Simulation summary

[DFT-PBEsol] neodymium iron cobalt germanide (NdFeCoGe2) (space group I-4m2, #119): volume = 16.0 Å³ per atom